Simulation summary

- the reaction Ru(C6H6)(chd)* → Ru(cyclo[CCHCHCHCHCH])(chd)* + H* on Ru(0001) precovered with 5.0 O per nm², 1.59 nm² cell, chd: 1,3-cyclohexadiene: rev-vdW-DF2 (remark: this method missed its lab check on clean surfaces' barriers; any barrier to entering the layer is left out) transition-state energy relative to the gas-phase reactant -1.07 eV
- reaction Ir(EtCp)(cod)* → Ir(cyclo[CCH2CH2CHCHCH2CH2CH])(EtCp)* + H* on Ir(111) precovered with 3.7 NH per nm², 1.61 nm² cell, cod: 1,5-cyclooctadiene: RPBE//rev-vdW-DF2 (remark: the search may have missed a lower arrangement of the layer; any barrier to entering the layer is left out) transition-state energy relative to the gas-phase reactant 1.73 eV
- HCOOH(a) → CHOH(a) + O(a) on the Mo(110) surface with a preadsorbed oxygen density of 10.7 atoms/nm², slab area 1.12 × 10⁻¹⁴ cm² per cell: r2SCAN+rVV10//rev-vdW-DF2 (remark: the same calculation in rev-vdW-DF2 missed its lab check on clean surfaces' barriers; the layer has a lower arrangement that the search missed; the barrier may be far too high, as the path may not begin at the reactant's lowest pose; counts from the reactant's rearranged layer; the top may be too high, as its layer is in a higher form than the reactant's; any barrier to entering the layer is left out) transition-state energy relative to the gas-phase reactant -0.13 eV
- reaction Ni(iPr-amd)2* → Ni(CH3CH(CH2)NC(CH3)NCH(CH3)CH3)(iPr-amd)* + H* on Al/Ni-terminated NiAl(110) precovered with 2.4 CH3 per nm², 1.64 nm² cell, iPr-amd: N,N'-diisopropylacetamidinate: RPBE//rev-vdW-DF2 (remark: any barrier to entering the layer is left out) transition-state energy relative to the gas-phase reactant 3.09 eV
- the reaction Al(acac)Cl2* → Al(acac)Cl* + Cl* on Al-terminated θ-CuAl2(001), acac: acetylacetonate: rev-vdW-DF2 (remark: this method missed its lab check) transition-state energy relative to the gas-phase reactant -1.77 eV
- reaction Si2Cl6* → 2 SiCl3* on Si-terminated C54-TiSi2(111): RPBE//rev-vdW-DF2 (remark: only an estimate, as no saddle converged) transition-state energy relative to the gas-phase reactant 1.91 eV
- hydrogen transfer to the surface (Si₃H₈* → SiH₃SiHSiH₃* + H*) on tetragonal MoSi₂(112) with Si termination and an initial Si adatom density of 16.9 nm⁻², slab area 1.24 × 10⁻¹⁴ cm² per cell: r2SCAN+rVV10//rev-vdW-DF2 (remark: the same calculation in rev-vdW-DF2 missed its lab check on clean surfaces' barriers; the layer has a lower arrangement that the search missed; the surface itself rearranges; counts from the reactant's rearranged layer) transition-state energy relative to the gas-phase reactant -0.19 eV
- bond-breaking step BH₃* → BH₂* + H* on chlorine-precovered rhodium (111), 4.0 Cl nm⁻², slab area 1.01 × 10⁻¹⁴ cm² per cell: r2SCAN+rVV10//rev-vdW-DF2 (remark: the same calculation in rev-vdW-DF2 missed its lab check on clean surfaces' barriers; any barrier to entering the layer is left out; the slab's lower magnetic state isn't used) transition-state energy relative to the gas-phase reactant -2.54 eV